Computed values

r²SCAN and r²SCAN+rVV10 gives Bi2Te2S (R3m) an ordinary index of refraction no (E ⊥ c) of 4.758 and a refractive index for polarisation parallel to the c-axis of 3.703.
r²SCAN gives SrAl2TeO6 (No. 15) (at 600 K) a frequency below which phonons contribute 50% of κL of 59 cm^-1 and a frequency below which phonons contribute 90% of κL of 269 cm^-1.
r²SCAN gives Li2HfO3 (No. 15) a high-frequency relative permittivity of 3.72, an ionic permittivity of 24.8, an index of refraction of 1.93, a Δn of 0.127, a sub-bandgap reflectance of 0.100 and an electronic polarizability αe of 6.76 Å³ per formula unit.
r²SCAN predicts that Pb2O3 (No. 14) has a Pb RMS displacement per axis at 298 K of 0.090 Å and an O RMS displacement per axis at 298 K of 0.106 Å.
HSE06 + spin-orbit coupling gives AgPdAuF6 (No. 102) an equilibrium electron-hole pair density of the undoped crystal at 600 K of 3.2e+16 cm^-3 and an equilibrium electron-hole pair density of the undoped crystal at 900 K of 1.7e+18 cm^-3.
r²SCAN+U predicts that O3-NaCrO2 (R-3m) (at 600 K) has a phononic part of the thermal conductivity of 11 W/(m K), a kL (no isotope scattering) of 11 W/(m K), a polycrystalline lattice thermal conductivity (100 nm grain size) of 9.0 W/(m K), a phonon thermal diffusivity Dph of 2.8 mm²/s, a heat capacity at constant volume (Cv) of 3.79 MJ/(m³ K) and a heat-capacity-weighted anharmonic linewidth-to-frequency ratio in percent of 2.3.
HSE06 gives Ba2LaAlS5 (No. 36) a high-frequency relative permittivity of 4.73, an index of refraction of 2.18, a Δn of 0.085, a sub-bandgap reflectance of 0.137 and an electronic polarizability αe of 32.4 Å³ per formula unit.
r²SCAN+U predicts that α-CrPO4 has a Cr RMS displacement per axis at 298 K of 0.058 Å, a P RMS displacement per axis at 298 K of 0.059 Å and an O RMS displacement per axis at 298 K of 0.076 Å.